First-principles data

When the reaction N(surface) + 1/2 O2(g) → O(surface) + 1/2 N2(g) on initially bare ZrN(100) in which 1.2 N per nm² have been substituted by O (A = 0.84 nm² per surface cell) is calculated with RPBE//r²SCAN+rVV10 (remark: not checked against measurements), the mean reaction energy (from zero up to this coverage) is -1.88 eV.

We ran rev-vdW-DF2//r²SCAN+rVV10 on the reaction HCl(g) → HCl(surface, split or whole) on Si(110) with a full top-site H termination (one H per top Si atom) after adsorbing 4.8 HCl per nm² (A = 1.25 nm² per surface cell) (remark: r2SCAN+rVV10 missed its lab check on metals; a rebuilt layer, which a real surface needn't reach) and found that its mean reaction energy (from 3.2 per nm² up to this coverage) is -0.71 eV.

We ran HSE06//r²SCAN+rVV10 on the reaction HF(g) → HF(surface, split or whole) on α-quartz SiO₂(0001) with 9.7 F per nm², after adsorption of 4.2 HF per nm² (A = 1.44 nm² per surface cell) (remark: not checked against measurements; a rebuilt layer, which a real surface needn't reach) and found that its mean reaction energy (from zero up to this coverage) is -0.46 eV and its mean reaction energy (from 2.8 per nm² up to this coverage) is -0.50 eV.

We ran r²SCAN+rVV10 on the reaction 1/2 Cl2(g) → Cl(surface) on initially bare 4H-SiC(11-20), after adsorbing 1.9 Cl per nm² (1.07 nm² cell) (remark: this method missed its lab check on metals) and found that its mean reaction energy (from zero up to this coverage) is -2.47 eV.

When the reaction OH(surface) + HBr(g) → Br(surface) + H2O(g) on m-ZrO₂(001) with 7.5 bridging OH nm⁻², after Br substitution of 0.9 OH nm⁻² (A = 1.07 nm² per surface cell) is calculated with rev-vdW-DF2//r²SCAN+rVV10 (remark: not checked against measurements), the mean reaction energy (from zero up to this coverage) is 0.05 eV.

When the reaction H2O(g) → O(surface) + H2(g) on Cl-terminated Ge(111) (one Cl per top Ge) with 21.7 O per nm² adsorbed (A = 1.25 nm² per surface cell) is calculated with HSE06//r²SCAN+rVV10 (remark: r2SCAN+rVV10 missed its lab check on metals; a rebuilt layer, which a real surface needn't reach), the mean reaction energy (from zero up to this coverage) is 0.24 eV.

We ran RPBE//r²SCAN+rVV10 on the reaction O(surface) + 2 HF(g) → 2 F(surface) + H2O(g) on initially bare amorphous Al2O3, after replacing 7.2 O per nm² by 2 F each (1.11 nm² cell) (remark: not checked against measurements; a rebuilt layer, which a real surface needn't reach; one patch of a glass that a learned potential made; the slab may be too thin) and found that its mean reaction energy (from 5.4 per nm² up to this coverage) is -0.73 eV.

When the reaction O(surface) + F2(g) → 2 F(surface) + 1/2 O2(g) on clean TiO₂-terminated tetragonal SrTiO₃(001) surface after substitution of 7.4 O nm⁻² by 2 F each (A = 1.21 nm² per surface cell) is calculated with rev-vdW-DF2//r²SCAN+rVV10 (remark: not checked against measurements; a rebuilt layer, which a real surface needn't reach; the slab may be too thin), the mean reaction energy (from zero up to this coverage) is -4.96 eV.

We ran r²SCAN+rVV10 on the reaction HCl(g) → Cl(surface) + 1/2 H2(g) on clean Au(100) surface after uptake of 5.9 Cl atoms/nm² (A = 1.34 nm² per surface cell) (remark: this method missed its lab check) and found that its mean reaction energy (from zero up to this coverage) is -0.53 eV.

We ran r²SCAN+rVV10 on the reaction NH2(surface) + HCl(g) → Cl(surface) + NH3(g) on NH₂/H-terminated GaN(101̄0) (NH₂ on every top Ga, H on every top N) with 1.0 NH₂ nm⁻² exchanged for Cl (A = 0.99 nm² per surface cell) (remark: not checked against measurements) and found that its mean reaction energy (from zero up to this coverage) is -1.15 eV.